{"compound": "Mg4In5Ga", "space_group": "P-1", "method": "DFT-r2SCAN", "volume [Å³/atom]": 22.6}
{"compound": "PdAu2Zn", "space_group": "P4/mmm", "method": "DFT-r2SCAN", "volume [Å³/atom]": 15.8}
{"compound": "CaAg2SiSe4", "space_group": "I222", "method": "r2SCAN+rVV10", "volume [Å³/atom]": 23.8}
{"compound": "Sr2Pd6Ge", "space_group": "C2/m", "method": "DFT-r2SCAN", "volume [Å³/atom]": 19.1}
{"compound": "Ba2TcF8", "space_group": "C2/m", "method": "DFT-r2SCAN", "volume [Å³/atom]": 18.1}
{"compound": "Sr2Ag2SeSF2", "space_group": "P4mm", "method": "DFT-r2SCAN", "volume [Å³/atom]": 19.5}
{"compound": "C26H34I2N6Ni", "space_group": "P-1", "method": "r2SCAN+rVV10", "volume [Å³/atom]": 9.9}
{"compound": "Fe2NiGaN", "space_group": "P4/mmm", "method": "DFT-r2SCAN", "volume [Å³/atom]": 10.9}
{"compound": "ScFeNiGe2", "space_group": "I-4m2", "method": "DFT-r2SCAN", "volume [Å³/atom]": 15.3}
{"compound": "Sc3Ru2Zn", "space_group": "P4/mmm", "method": "DFT-r2SCAN", "volume [Å³/atom]": 17.1}
{"compound": "Ru3IrO8", "space_group": "Immm", "method": "DFT-r2SCAN", "volume [Å³/atom]": 10.5}
{"compound": "La3Rh4Sn4", "space_group": "Immm", "method": "DFT-r2SCAN", "volume [Å³/atom]": 22.4}